First-principles data

Formula & Space group & System & Functional & Remark & Result \\
\hline
Pca2₁ ZrO2 with Gd on 12.5% and Ta on 12.5% of the cation sites & - & zero stress, single Zr24Gd4Ta4O64 SQS cell, homogeneous polarization switching with polar and spacer layers interchanged & r²SCAN+rVV10 & not checked against measurements & barrier height for polarization switching 25.3 meV per formula unit; energy offset of the reversed-polarization state from the starting state, without dopant migration -9.0 meV per formula unit; switched charge density along c divided by two (P_s) 52.0 μC/cm2 \\
polar orthorhombic hafnium dioxide & Pca2_1, #29 & fluorine incorporated on the oxygen sublattice (FO), oxygen site having 3 hafnium neighbours, mean distance 2.10 Å, excess of spin-up over spin-down worth 1 μB at charge 0 and 0 μB at charge -1, charge 0 relaxed to a metastable form & DD-r²SCAN & one charge is never the lowest (negative U) & offset ΔQ of the potential energy curve minima for charge states 0 and -1 5.62 amu^½ Å; maximum ionic displacement between the 0 and -1 charge states 0.45 Å \\
bare Cu(111) slab & - & O atom (bonded to 3 Cu of the surface) of reacted N2O (split into N2 (on Cu) and O (on Cu)), areal coverage of 1.14 per square nanometer & r²SCAN+rVV10 & other products may be lower & smallest r(O–Cu) to a substrate atom 1.87 Å; longest O–Cu(surf) bond length 1.88 Å; z coordinate relative to the highest non-hydrogen atom of the slab without adsorbate 1.1 Å \\
Si(CH3)3(N(C(CH3)(NCH3))(CH3))* on Ru(0001) & - & - & rev-vdW-DF2 & this method missed its lab check & energy of adsorption (negative = exothermic) -2.07 eV; formation energy with CH4(g), NH3(g), SiH4(g) and H2(g) as reference species 2.88 eV \\
the reaction Ti(C6H6)* → Ti(cyclo[CCHCHCHCHCH])* + H* on Si-terminated C49-TiSi2(021) (axes a < c < b) & - & - & harmonic transition-state theory on RPBE//rev-vdW-DF2 & - & lg(k_fwd/s⁻¹) at 200 °C -8.4; lg(k_fwd/s⁻¹) at 300 °C -4.7; lg(k_fwd/s⁻¹) at 400 °C -2.1; lg(k_rev/s⁻¹) at 300 °C, site-normalised, unit coverages -0.6 \\
Hf0.5Zr0.5O2 (Pca2₁) doped with Ti at 6.25% of the cation sublattice & - & (111) thin film under +1% biaxial strain, one quasirandom Hf15Zr15Ti2O64 supercell & DFT-LDA & not checked against measurements & direction-averaged clamped-strain static permittivity 26.1; static relative permittivity ε_r along the film normal at constant strain 24.8; mean high-frequency relative permittivity 5.47; long-axis (a) static dielectric constant, strain-clamped 22.5; static dielectric tensor component ε_22 at constant strain 29.1; ε_c at fixed strain (static, polar axis) 26.8 \\
low-density a-InGaZnO4 model with ρ = 4.75 g·cm⁻³ & - & O atom (bonded to 2 Ga and 1 Zn at 1.83 to 1.94 Å), quenched structure 3, no defects & HSE06 on r²SCAN geometries & such values missed their lab check; a learned potential made the glass & NQCC C_Q for ¹⁷O 4.74 MHz \\
wurtzite GaN & P63mc & Al on Ga's site next to interstitial H, charge +1, Cs symmetry, local vibrational mode: the 3rd highest of 6, in a phonon gap & HSE06 at r²SCAN's lattice & its lab check passed, but had no case like this & harmonic vibrational frequency 508 cm-1 \\